DFT results

Formula  Symmetry  Case  Method  Remark  Result
monoclinic RaMn$_{2}$O$_{3}$  C2/m, #12  neutral vacancy on the Mn sublattice, supercell of 36 atoms  r²SCAN+rVV10  -  net spin moment of the cell 3 μB; largest spin moment on one atom 4.168 μB
SnSi11  P31m  neutral Si vacancy (site 2 of 5), 36-atom cell  WC  doubtful  net spin moment of the cell 0.196 μB; largest spin moment on one atom 0.017 μB
tetragonal Ag$_{2}$ZnCl$_{4}$  I-4, #82  substitutional Au impurity at the Zn site, 1/5 substitution  GGA-PBEsol  -  net spin moment of the cell 0.996 μB; largest spin moment on one atom 0.203 μB
double perovskite LiLa$_{2}$SbO$_{6}$  -  neutral H interstitial, supercell of 40 atoms  GAM  -  net spin moment of the cell 1.001 μB; largest spin moment on one atom 0.233 μB
monoclinic Sr$_{2}$LaSbO$_{6}$  P2$_{1}$/c, #14  neutral vacancy on the Sb sublattice, supercell of 40 atoms  r²SCAN+rVV10  -  net spin moment of the cell 5 μB; largest spin moment on one atom 0.771 μB
Cd3HgSe2Te2  Pm  Sb substituting for Se (next to 3 Cd and 1 Hg), 1 in 8  MS-B86bl  doubtful  net spin moment of the cell 0.446 μB; largest spin moment on one atom 0.079 μB
kagome-staircase nickel orthovanadate  -  substitutional Ga impurity at the vanadium site, 1/4 substitution  GGA-PBEsol  -  net spin moment of the cell 10 μB; largest spin moment on one atom 1.453 μB
CdZn7S6Se2  Cm  Sb substituting for S (site 1 of 6), 1 in 12  r2SCAN meta-GGA  doubtful: the moment doesn't fit the electron count, so bands are partly filled on this k-mesh  net spin moment of the cell 0.778 μB; largest spin moment on one atom 0.207 μB
alpha-V2O5  Pmmn  Zr substituting for V, 1 in 8  r²SCAN+D3(BJ)  -  net spin moment of the cell 1 μB; largest spin moment on one atom 0.818 μB
trigonal InAl$_{2}$As$_{2}$Sb  P3m1, #156  substitutional Zn impurity at the In site (next to 1 As and 3 Sb), 1/8 substitution  r²SCAN+D4  doubtful: the moment doesn't fit the electron count, so bands are partly filled on this k-mesh  net spin moment of the cell 0.556 μB; largest spin moment on one atom 0.046 μB
rhombohedral In$_{3}$Ga$_{4}$P$_{4}$As$_{3}$  R3m, #160  neutral vacancy on the Ga sublattice (next to 4 As), supercell of 42 atoms  r2SCAN meta-GGA  doubtful: the moment doesn't fit the electron count, so bands are partly filled on this k-mesh  net spin moment of the cell 0.556 μB; largest spin moment on one atom 0.052 μB
orthorhombic KB$_{2}$TaO$_{6}$  Pmn2$_{1}$, #31  substitutional N impurity at the O site (site 2 of 4), 1/24 substitution  r2SCAN meta-GGA  -  net spin moment of the cell 1 μB; largest spin moment on one atom 0.669 μB
rhombohedral K$_{2}$SrSnBr$_{6}$  R3, #146  neutral K self-interstitial, supercell of 30 atoms  DFT-LDA  -  net spin moment of the cell 0.999 μB; largest spin moment on one atom 0.440 μB
orthorhombic ScGa$_{2}$AlN$_{4}$  Cmmm, #65  substitutional Fe impurity at the Ga site, 1/8 substitution  DFT-LDA  -  net spin moment of the cell 1 μB; largest spin moment on one atom 0.969 μB
Ca2Al2O5  Ima2  Ag substituting for Ca, 1 in 8  r²SCAN+D3(BJ)-ATM  -  net spin moment of the cell 1 μB; largest spin moment on one atom 0.407 μB
Rb2Cu2STe  Amm2  neutral Rb vacancy (next to 4 Cu, 4 S and 1 Te), 36-atom cell  RS-DDH  -  net spin moment of the cell 1 μB
orthorhombic SrSnSeTe  Pmm2, #25  neutral Sn-on-Te antisite defect, supercell of 32 atoms  DFT-LDA  doubtful: the moment doesn't fit the electron count, so bands are partly filled on this k-mesh  net spin moment of the cell 1 μB; largest spin moment on one atom 0.581 μB
monoclinic GaAl$_{4}$N$_{5}$  Cm, #8  neutral vacancy on the Ga sublattice, supercell of 50 atoms  DFT-LDA  -  net spin moment of the cell 3 μB; largest spin moment on one atom 0.418 μB
Ba2LaRuO6  No. 148  Nb dopant on a Ba site (Nb(Ba)), 1 in every 8 substituted  PBEsol+U  not the ground state  net spin moment of the cell 9.001 μB; largest spin moment on one atom 1.600 μB
orthorhombic Mg$_{3}$HgSe$_{4}$  Pmn2$_{1}$, #31  substitutional Bi impurity at the Hg site, 1/4 substitution  vdW-DF-cx  -  net spin moment of the cell 0.999 μB; largest spin moment on one atom 0.500 μB
gurimite (barium orthovanadate)  -  substitutional Zr impurity at the vanadium site, 1/4 substitution  GGA-PBEsol  -  net spin moment of the cell 1 μB; largest spin moment on one atom 0.362 μB
cubic HfMn$_{4}$Al  F-43m, #216  neutral vacancy on the Hf sublattice, supercell of 24 atoms  mBEEF  doubtful  net spin moment of the cell 17.11 μB
monoclinic Ga$_{4}$Al$_{2}$N$_{3}$P$_{3}$  P2, #3  neutral vacancy on the Al sublattice (site 2 of 2), supercell of 24 atoms  r2SCAN meta-GGA  doubtful  net spin moment of the cell 0.258 μB; largest spin moment on one atom 0.037 μB
orthorhombic magnesium metasilicate perovskite  -  substitutional Ga impurity at the Mg site, 1/8 substitution  GGA-PBEsol  -  net spin moment of the cell 1 μB; largest spin moment on one atom 0.294 μB
MgCd4Hg3S8  P3m1  Sb substituting for Hg (site 3 of 3), 1 in 9  r²SCAN+D3(BJ)  doubtful: the moment doesn't fit the electron count, so bands are partly filled on this k-mesh  net spin moment of the cell 0.556 μB; largest spin moment on one atom 0.184 μB
rhombohedral Sr$_{3}$V$_{2}$O$_{8}$ (strontium orthovanadate)  R-3m, #166  substitutional As impurity at the O site (2-fold site), 1/16 substitution  r²SCAN+rVV10  -  net spin moment of the cell 1 μB; largest spin moment on one atom 0.354 μB
trigonal Sc$_{3}$Ir$_{2}$Co  P-3m1, #164  substitutional Zr impurity at the Sc site (next to 1 Co and 7 Ir), 5.56% Zr-doped  r2SCAN meta-GGA  doubtful  net spin moment of the cell 3.481 μB
orthorhombic Ca$_{3}$NbN$_{3}$  Cmcm, #63  substitutional C impurity at the N site (6-fold site), 1/12 substitution  GGA-PBEsol  doubtful  net spin moment of the cell 0.333 μB; largest spin moment on one atom 0.057 μB
cubic perovskite potassium trifluoronickelate  -  neutral vacancy on the Ni sublattice, supercell of 40 atoms  vdW-DF2  -  net spin moment of the cell 0.006 μB; largest spin moment on one atom 1.598 μB
trigonal Na$_{3}$MoCl$_{6}$ (sodium hexachloromolybdate(III))  P-31c, #163  substitutional Nb impurity at the Mo site, 1/4 substitution  r²SCAN+rVV10  -  net spin moment of the cell 11 μB; largest spin moment on one atom 2.283 μB
trigonal MgPb$_{2}$S$_{2}$Se  P-3m1, #164  neutral Pb-on-S antisite defect, supercell of 24 atoms  HLE17  -  net spin moment of the cell 1.995 μB; largest spin moment on one atom 0.496 μB
orthorhombic CuSiO$_{3}$ (copper(II) metasilicate)  Pmma, #51  substitutional Cd impurity at the Cu site, 1/8 substitution  rVV10  not the ground state  net spin moment of the cell 7 μB; largest spin moment on one atom 0.670 μB